Computed values

* Au$_{3}$La$_{5}$ (P6$_{3}$/mcm, #193): r²SCAN distance between the nearest lanthanum and gold atoms 3.08 Å
* La$_{2}$N$_{5}$V$_{2}$ (P1, #1): r²SCAN m$_{e}$* 2.50 m_0
* Ag3Cr(NH3)6(CN)6·2H2O (P-1): r2SCAN+rVV10 m*$_{DOS}$ (electrons) 6.3 m_0, 300 K effective density of conduction-band states N$_{C}$ 4e+20 per cm³, energy of the next same-spin conduction band above the lowest conduction band 0.01 eV, separation between E$_{c}$↑ and E$_{c}$↓ 0.00 eV, hole effective mass 9.5 m_0, valence band DOS mass 8.3 m_0
* MgNbTi (Cmme, #67): r²SCAN Ti NQCC (absolute value) 10.2 MHz, highest NQR transition frequency for Ti 2.00 MHz, EFG tensor eigenvalue V$_{zz}$ for Nb -2.31 ×10²¹ V/m², Nb quadrupolar asymmetry parameter η$_{Q}$ 0.87, Nb NQCC (absolute value) 17.9 MHz, highest NQR transition frequency for Nb 2.79 MHz
* SrBiO3 (C2/c): r²SCAN m*$_{DOS}$ (electrons) 0.66 m_0, 300 K effective density of conduction-band states N$_{C}$ 1.4e+19 per cm³, ΔE to next CB 1.03 eV, hole effective mass 1.1 m_0, valence band DOS mass 4.2 m_0, N$_{V}$ (300 K) 2.1e+20 per cm³
* AgF$_{8}$Na$_{2}$Zn (P$\bar{1}$, #2): r²SCAN magnetic moment 0.0 Bohr magnetons per atom
* AlLa$_{3}$Se$_{2}$ (Immm, #71): r2SCAN+rVV10 EFG tensor eigenvalue V$_{zz}$ for Al 2.24 ×10²¹ V/m², Al quadrupolar asymmetry parameter η$_{Q}$ 0.56, Al NQCC (absolute value) 7.94 MHz, highest NQR transition frequency for Al 2.26 MHz, EFG tensor eigenvalue V$_{zz}$ for Se 0.37 ×10²¹ V/m², Se quadrupolar asymmetry parameter η$_{Q}$ 0.46
* Cs$_{2}$PaS$_{6}$U$_{2}$ (C2/m, #12): r2SCAN+rVV10 number of 5p electrons per cesium atom in filled states 6.0, occupied Cs 5p band center relative to the valence band maximum -9.91 eV, number of 6d electrons per protactinium atom in filled states 2.4, number of 5f electrons per protactinium atom in filled states 1.8, occupied Pa 5f band center relative to the valence band maximum -1.19 eV, number of 6d electrons per uranium atom in filled states 2.0
* ClI$_{2}$Pu (Immm, #71): r2SCAN+rVV10 electron effective mass along b 3.1 m_0, m$_{e}$* along a 7.0 m_0
* O$_{7}$PbZr$_{3}$ (P2$_{1}$/m, #11): r2SCAN shifted to the HSE06 gap refractive index in the long-wavelength limit 2.09, high-frequency dielectric constant 4.35, refractive index at a wavelength of 589 nm 2.14, long-wavelength Δn 0.020, refractive-index anisotropy at 589 nm 0.026, ν$_{d}$ 29
* AuIn$_{2}$Sc$_{3}$ (P4/mmm, #123): r²SCAN logarithmic volume derivative of the magnetic moment -0.02, bulk modulus −V(∂P/∂V) 80.2 GPa
* CuInHfTe2Se (Cmcm): r2SCAN+rVV10 elastic stiffness C44 22.8 GPa, elastic stiffness C55 23.7 GPa, elastic stiffness C66 31.9 GPa